Computed values

| crystal | symmetry | method | result | expt. |
|---|---|---|---|---|
| LiHTeO₄ | Pc | r2SCAN+D4 | net spin moment 0.00 μB/atom | - |
| titanium(IV) oxide | Imma | r2SCAN+U | ρ 2.63 g/cm³; formation energy with respect to competing phases 77 meV atom⁻¹ | TiO2 (α): density = 4.14 g/cm³ |
| BiCuS | P1 | r2SCAN meta-GGA | modulus of elasticity in shear 12 GPa; elastic modulus 32 GPa | - |
| CdHfTa2O8 | C2/c | HSE06 hybrid DFT | computed band gap 5.68 eV | - |
| Na2PtCuAl4Ge2 | P4/nmm | r2SCAN meta-GGA | ρ 5.12 g/cm³; formation energy with respect to competing phases 35 meV atom⁻¹; cohesive energy Ec 3.81 eV atom⁻¹; density of states at the Fermi level 0.14 per eV per atom | - |
| HgZnBiI | Pmma | HSE06+D3 | mean atomic volume 31.9 Å³ per atom | - |
| Th₄Ge₃Bi (100) surface | I4/mmm | RPBE | DFT-RPBE adsorption energy E_ads of N -0.82 eV | - |
| Na₃Al₁₄Ge₂ | I4/mmm | r2SCAN+rVV10 | ρ 2.80 g/cm³; formation energy with respect to competing phases 47 meV atom⁻¹; cohesive energy Ec 3.40 eV atom⁻¹; density of states at the Fermi level 0.36 per eV per atom | - |